MoO2Cl2 adsorbed on Mo(110) | RPBE//rev-vdW-DF2 (remark: the same calculation in rev-vdW-DF2 missed its lab check) | energy of adsorption (negative = exothermic) -2.88 eV | E_f (vs. Mo(s), HCl(g), H2O(g), H2(g)) -3.62 eV
SiH3(NMe2) adsorbed on bare monoclinic HfO2(-111), intact molecule, surface coverage 0.76 nm^-2 | HSE06-D3//r2SCAN+rVV10 (remark: not checked against measurements) | adsorption energy, defined as E(adsorbate/surface) − E(surface) − E(free adsorbate) -2.05 eV
benzene adsorbed on bare NiAl(110), intact molecule, surface coverage 1.08 nm^-2 | vdW-DF2 (remark: the same calculation in r2SCAN+rVV10 missed its lab check) | adsorption energy, defined as E(adsorbate/surface) − E(surface) − E(free adsorbate) -0.39 eV
EtOH adsorbed on amorphous InGaZnO4 with 6.9 OH per nm², coverage 0.86 per nm², intact | r2SCAN+rVV10 (remark: not checked against measurements; one small patch, and a learned potential made the glass; the surface is metastable, as it has a lower form) | adsorption energy, defined as E(adsorbate/surface) − E(surface) − E(free adsorbate) -1.16 eV
atomic S adsorbed on Si(111), with one H on each top Si atom, coverage 0.87 per nm² | HSE06-D3//r2SCAN+rVV10 (remark: not checked against measurements; at best metastable, as a reacted form is lower in r2SCAN+rVV10; a bond of the surface opens) | adsorption energy, defined as E(adsorbate/surface) − E(surface) − E(free adsorbate) -3.11 eV
SiMe3F adsorbed on bare cubic TaN(100), distorted, intact molecule, surface coverage 0.65 nm^-2 | vdW-DF2 (remark: the same calculation in r2SCAN+rVV10 missed its lab check; the thin slab distorts; the surface is metastable, as it has a lower form; at best metastable, as a reacted form is lower in r2SCAN+rVV10) | adsorption energy, defined as E(adsorbate/surface) − E(surface) − E(free adsorbate) -0.70 eV
CF3COOH/α-cristobalite SiO2(101), surface groups: 2.4 OSiMe3 nm⁻² + 2.4 OH nm⁻², intact molecule, surface coverage 0.61 nm^-2 | HSE06-D3//r2SCAN+rVV10 (remark: not checked against measurements; distant slab atoms move, so it may depend on the cell's size; one of several forms of this termination; at best metastable, as a reacted form is lower in r2SCAN+rVV10) | adsorption energy, defined as E(adsorbate/surface) − E(surface) − E(free adsorbate) -0.81 eV
WCl6 bound to hydroxylated monoclinic ZrO2(-111), areal density of bridging OH 4.5/nm², intact molecule, surface coverage 0.75 nm^-2 | r2SCAN+rVV10 (remark: not checked against measurements; at best metastable, as a reacted form is lower in r2SCAN+rVV10; a bond of the surface opens) | adsorption energy, defined as E(adsorbate/surface) − E(surface) − E(free adsorbate) -1.55 eV